Calculated properties

At the BEEF-vdW level, a thin (010)-oriented layer of PtCs₄O₄ (about 13 Å thick, orientation given in the ordered crystal's axes, with selenium in place of the outermost oxygen) shows a work function φ of 4.07 eV. According to v2-sregTM, the Sn₄AuSb₂(110) surface in C2/m (7.9 Å thin film) has a work function φ of 4.54 eV. According to HSE12s, a thin (001)-oriented layer of NbGe (approximately 10 Å thick, with Mn on the outermost Nb sites) (remark: doubtful: the result may owe much to the strain of another method's geometry) has a work function φ of 4.19 eV. According to PBEsol, the Al₅P₃AsSb(11-20) surface in R3m (6.0 Å thin film) has a work function φ of 5.15 eV. At the r2SCAN level, a thin (10-10)-oriented layer of GaMo₂C (thickness ≈ 8 Å) shows a work function φ of 4.29 eV. According to PBEsol, Cd at the Al position in a sheet of Al₂MgSe₄ (1 out of 8) (remark: doubtful) has a work function φ of 5.84 eV. At the r²SCAN+SOC level, the GaPd₂Sc₂(100) surface in Immm (8.5 Å thin film) shows a work function φ of 4.11 eV. At the r2SCAN level, the (001) surface of Nb2V2C3 in C2/m (14.9 Å film) shows a work function φ of 3.77 eV.